Simulation summary

With DFT (r2SCAN), we obtain for NiRhO3 [R-3] a formation energy of -1.0 eV/atom.
Calculations on O$_{26}$Si$_{4}$Sr$_{3}$Ta$_{6}$ [P-62m, No. 189] with r2SCANh yield a calculated bandgap of 4.6 eV.
Calculations on HgTiO3 [R-3c] with Meep, on r2SCAN+rVV10 with the gap of HSE06 yield a zone efficiency of a planar lens at 633 nm of 68 %.
With DFT (r2SCAN), we obtain for HNi$_{2}$ [Pnnm, No. 58] a maximum on-site magnetic moment of 0.38 μB, a saturation magnetisation μ_0M_s of 0.36 T, an absolute DOS spin polarization at E$_{F}$ of 72 % and a lowest energy among non-FM spin configurations, referenced to FM of 4 meV per magnetic atom.
Calculations on the (101) surface of Au4WO5 [I4] with r2SCAN+U yield a surface energy of 0.6 J m-2.
Calculations on the (010) surface of Ag$_{2}$AsCuS$_{2}$Se$_{2}$ [Pmn2$_{1}$, No. 31] with r2SCAN+rVV10 yield a surface energy of 0.3 J m-2.
Calculations on W4Se5S3 [R3m] with r2SCAN+rVV10 yield a mass density of 8.61 g/cc, a decomposition energy (negative if stable) of 7 meV/atom and a cohesion energy of 5.41 eV/atom.
With r2SCAN+rVV10, we obtain for Mn7Sb2S10 [C2/m] a maximum on-site magnetic moment of 4.29 μB, a saturation magnetisation μ_0M_s of 0.00 T and a lowest energy among non-FM spin configurations, referenced to FM of -87 meV per magnetic atom.
With DFT (r2SCAN), we obtain for As$_{3}$Cs$_{3}$In$_{2}$ [Cmme, No. 67] a net magnetization of 0.0 μB/atom.
Calculations on AgBO$_{4}$Zn$_{2}$ [I-42m, No. 121] with DFT (r2SCAN) yield a mass density of 6.27 g/cc, a decomposition energy (negative if stable) of 45 meV/atom and a cohesion energy of 4.56 eV/atom.
With DFT (r2SCAN), we obtain for As$_{3}$Ge$_{2}$Sb [Pbam, No. 55] a formation energy of -0.1 eV/atom.
Calculations on SnTaO3N [Amm2] with DFT (r2SCAN) yield a mass density of 8.37 g/cc, a decomposition energy (negative if stable) of 87 meV/atom and a cohesion energy of 6.06 eV/atom.
Calculations on GeSiAs2 [P3m1] with r2SCAN+rVV10 yield a formation energy of -0.1 eV/atom.
Calculations on the (11-23) surface of HgCd2 [P63/mmc] with r2SCAN+rVV10 (remark: perhaps lowered by a distortion) yield a surface energy of 0.7 J m-2.
With DFT (r2SCAN), we obtain for the (0001) surface of D019 Fe$_{3}$Sn a work function Φ of 4.5 eV.
With linear response in r2SCAN, we obtain for O$_{8}$Sc$_{7}$ [Fm-3m, No. 225] (spin-orbit: if heavy) a λ of 0.56.